With LAK on r2SCAN geometries, we obtain for an In atom (bonded to 5 O; 2.86 Å from the defect) at an O vacancy holding two H (charge +2; as one H on metal and a hydroxyl; the missing O was bonded to 3 In; nearest metals In at 2.0 Å, In at 2.3 Å, In at 2.7 Å, Zn at 2.8 Å and In at 3.5 Å) in amorphous In-Zn oxide (In:Zn = 5:1) (remark: such values missed their lab check, which had only other elements; a learned potential made the glass) a nuclear quadrupole interaction constant C_Q(¹¹⁵In) of 200 MHz.